Simulation summary

Within DFT-HSE06, a neutral missing Ti atom (VTi) (next to 8 Al and 4 Ti) in Al10 Nb3 Ti3 (space group Cmmm) (32-atom cell) is found to have an average DOS within approximately ±0.4 eV of the Fermi level of 0.405 states/eV per atom.
Ge4 Ir1 Pd2 Pt1 (space group Pm) was studied in mBEEF (remark: doubtful: it includes the strain energy of another functional's geometry), where its formation energy equals -0.54 eV atom⁻¹.
A (110)-oriented surface of Au1 B2 Zr2 (space group Cmmm) (9.1 Å film) was studied in DFT-HSE06, where its work function φ equals 3.31 eV.
Within LDA (VWN), Cu2 Rh2 Zn3 (space group R$\bar{3}$m) is found to have an average DOS within approximately ±0.4 eV of the Fermi level of 0.503 states/eV per atom.